amorphous InGaZnO4 of low density (4.75 g/cm³), In atom (bonded to 5 O; 3.96 Å from the defect) at interstitial H (charge -1; as a hydroxyl; nearest metals In at 2.5 Å, Zn at 2.6 Å, In at 2.8 Å, Zn at 2.8 Å and Zn at 2.8 Å)
functional: DFT (r2SCAN)
remark: such values missed their lab check, which had only other elements; a learned potential made the glass; metals trap two of the electrons, and in HSE06 such forms are almost never as stable as charge +1; includes a lasting rearrangement of the glass
indium-115 quadrupolar coupling C_Q: -128 MHz
quadrupole asymmetry parameter η: 0.71